Simulation summary

| Crystal | Symmetry | Case | Theory | Remark | Result | observed |
|---|---|---|---|---|---|---|
| GeBi2Se4 | R-3m | external pressure of 0.5 GPa | rVV10 | - | volume 27.8 Å³ per atom | - |
| Y3SeS2 | P-3m1 | - | GAM | - | volume 22.7 Å³ per atom | - |
| Ba3FeBi2O9 | P-3m1 | +4.5% shear strain between [11-20] and [1-100] | PET-OMat-S (machine-learned potential) | without LO-TO splitting | highest zone-center phonon frequency 607 cm⁻¹ | - |
| Au2AgZn | P4/mmm | - | AM05 | - | lowest optical phonon at the zone centre (negative if imaginary) 68.04 cm⁻¹ | - |
| TaPtCuAl | F-43m | - | PBEsol | without LO-TO splitting | highest zone-center phonon frequency 257 cm⁻¹ | - |
| K2Ga2S3Te | P3m1 | at 1 GPa | r²SCAN+D3(BJ) | - | density of states within about 0.2 eV of the Fermi level 0.481 states/eV per atom | - |
| ordered ZnS0.5Te0.5 | P-4m2 | -0.8% strain applied along the [001] axis | MN12-L | - | theoretical smallest direct gap 1.225 eV | - |
| Heusler AlCo2Nb | Fm-3m | +0.8% biaxial strain parallel to (001) | PBEsol | - | net magnetic moment 0.50 μB per atom | unstrained AlCo2Nb (L2_1, Fm-3m): saturation moment per atom = 0.338 μB |
| Pd2K4S3O3 | Cm | - | HSE06 | - | density 3.666 g/cm³; mean distance to the nearest neighbour 2.294 Å; lattice constant a 6.235 Å; lattice constant b 10.64 Å; lattice constant c 7.140 Å; β of the conventional cell 101.0 ° | - |
| AlMn5 | P4/mmm | - | LDA | doubtful: it includes the strain energy of another functional's geometry | formation energy 0.26 eV per atom | - |
| Nb2WMo9 | Immm | - | LDA | - | density of states within about 0.4 eV of the Fermi level 0.577 states/eV per atom | - |
| AuBaSeF | P4/nmm | - | SG4 | - | hole mass (harmonic mean over directions) 0.428 m_e | - |